DFT results

| formula | symmetry | method | reflectance (450 nm) [%] | reflectance (550 nm) [%] | reflectance (633 nm) [%] | reflectance (650 nm) [%] |
|---|---|---|---|---|---|---|
| La2Rh6Sb | C2/m | r2SCAN meta-GGA | 51 | 55 | 61 | 62 |
| MgPd6Pt | P4/mmm | r2SCAN meta-GGA | 61 | 65 | 69 | 70 |
| Mg5Hf | P4/mmm | r2SCAN meta-GGA | 81 | 81 | 80 | 78 |
| Pt3InGa2 | P2_1/m | r2SCAN meta-GGA | 49 | 53 | 54 | 55 |
| PuZn2 | Fd-3m | r2SCAN meta-GGA | 55 | 63 | 68 | 69 |
| Y3MgAu4 | R-3m | r2SCAN meta-GGA | 38 | 47 | 62 | 64 |
| Y2Ru2Si | C2/c | r2SCAN meta-GGA | 53 | 53 | 52 | 53 |
| Ag7Au3Zn | P3m1 | r2SCAN meta-GGA | 70 | 84 | 87 | 88 |
| BaMg6Ge2 | P4/mmm | r2SCAN meta-GGA | 68 | 64 | 67 | 66 |
| YAg5Al2 | Immm | r2SCAN meta-GGA | 45 | 58 | 68 | 70 |
| SrSc2MgAu4 | R-3m | r2SCAN meta-GGA | 46 | 57 | 65 | 67 |
| Y3Co2Sn7 | Cmmm | r2SCAN meta-GGA | 55 | 57 | 56 | 56 |
| Cu3AuGe | Cmcm | r2SCAN meta-GGA | 53 | 60 | 71 | 73 |
| Sc4TiPt5 | P4/mmm | r2SCAN meta-GGA | 19 | 51 | 63 | 64 |
| Sc5ZrPt4 | P4/mmm | r2SCAN meta-GGA | 37 | 57 | 66 | 66 |
| CaAu2Sb | Pmmm | r2SCAN meta-GGA | 47 | 48 | 46 | 50 |
| PtSbS4 | C2/m | r²SCAN+rVV10 | 42 | 38 | 34 | 34 |
| TbNi3Ga2 | P6/mmm | r2SCAN meta-GGA | 46 | 60 | 64 | 63 |
| ScMgPd2Al2 | P-3m1 | r2SCAN meta-GGA | 46 | 45 | 63 | 66 |
| Cr3Fe2Si2 | R3m | r2SCAN meta-GGA | 56 | 58 | 57 | 57 |
| Pd7Cu4Ag | C2/m | r2SCAN meta-GGA | 56 | 62 | 65 | 66 |
| Li5Mg2Ag5 | C2/m | r2SCAN meta-GGA | 70 | 83 | 87 | 88 |
| Y2NiRu | Fm-3m | r2SCAN meta-GGA | 41 | 44 | 50 | 52 |
| TiNb2V2B6 | Cmmm | r2SCAN meta-GGA | 47 | 49 | 52 | 53 |